interstitial B at the coincidence interface of Pnma NiSi(010) with Ta-terminated WC-type TaN(0001), one solute atom per 1.42 nm², matched at 5:19 surface cells, rotated by 7.4°, TaN strained by 3.5% and -3% by r2SCAN (remark: not checked against measurements; an idealized interface, with no sites tried inside the TaN) => segregation energy from an interstitial site in bulk NiSi (negative if bound) (most stable site) -2.16 eV